Within ωB97M-V//PBE0-D3(BJ), the gas-phase reaction WOCl → WO + Cl (remark: spin-orbit coupling is treated only roughly; a ground state's spin is unsure) is found to have a ΔH_298K of reaction of 435.1 kJ/mol.

Within ωB97M(2)//PBE0-D3(BJ), the gas-phase reaction AlCp → Al + Cp (remark: not checked against measurements) is found to have a ΔH_298K of reaction of 405.2 kJ/mol.

the ligand redistribution TiF4(g) + Si2H6(g) → TiHF3(g) + SiH3SiH2F(g) was studied in PBE0-D3(BJ)//ωB97X-D3(BJ) (remark: not checked against measurements), where its 298 K reaction enthalpy equals 85.7 kJ/mol.

the gas-phase insertion reaction of SiF2 with MoO2Br2 giving MoO2(SiBrF2)Br was studied in PW6B95-D3(BJ)//ωB97X-D3(BJ) (remark: the same calculation in ωB97M-V missed its lab check on transition metals' reaction enthalpies; a species has a lower, rearranged form), where its 298 K reaction enthalpy equals -93.6 kJ/mol.

the gas-phase reaction Ti(nPr)4 → TiH(nPr)3 + propene was studied in PBE0-D3(BJ) (remark: not checked against measurements), where its ΔH_298K for the reaction equals 132.9 kJ/mol and its reaction entropy at 298 K and 1 bar equals 168 J/(mol K).

Within CCSD(T)//PBE0-D3(BJ), the gas-phase reaction SiMe3(NEt2) + NH3 → SiMe2(NH2)(NEt2) + CH4 is found to have a ΔH_298K for the reaction of -67.2 kJ/mol.

the gas-phase reaction SiH3I → SiHI + H2 was studied in ωB97M(2)//PBE0-D3(BJ) (remark: not checked against measurements), where its ΔH_298K of reaction equals 189.2 kJ/mol.

Within CCSD(T)//ωB97X-D3(BJ), the gas-phase silylation Al(CH3)2Cl + SiHCl3 → Al(SiCl3)(CH3)Cl + CH4 (remark: not checked against measurements) is found to have a 298 K reaction enthalpy of -1.3 kJ/mol.

the gas-phase reaction GaH2(NMe2) → GaH3 + MeN=CH2 was studied in PBE0-D3(BJ) (remark: not checked against measurements), where its ΔH_298K for the reaction equals 156.4 kJ/mol and its reaction entropy at 298 K and 1 bar equals 155 J/(mol K).

Within r2SCAN-D4//PBE0-D3(BJ), the gas-phase reaction Pt(dmap)2 + H2O → Pt(OH)(dmap) + Hdmap (dmap: 1-dimethylamino-2-propoxo) (remark: not checked against measurements) is found to have a ΔH_298K for the reaction of 173.9 kJ/mol.

Within PW6B95-D3(BJ)//ωB97X-D3(BJ), the gas-phase reaction Ru(C2H5)Cp(CO) + Si(OH)(CH3)(OSiH3)2 → RuH(OSi(CH3)(OSiH3)2)(C2H5)Cp(CO) (second reactant: a molecular model of a silanol beside a methyl; surface modeled: a low-k organosilicate) (remark: not checked against measurements; a species has a lower, rearranged form) is found to have a 298 K reaction enthalpy of 24.7 kJ/mol.

the gas-phase reaction Zr(N(CH3)2)4 + cyclo[OSiH2OSiH2] → Zr(OSiH2OSiH2N(CH3)2)(N(CH3)2)3 (second reactant: a molecular model of a siloxane ring of two Si; surface modeled: silica) was studied in PW6B95-D3(BJ)//ωB97X-D3(BJ) (remark: not checked against measurements; the new group bends back onto the metal, which a surface may not allow), where its 298 K reaction enthalpy equals -195.4 kJ/mol.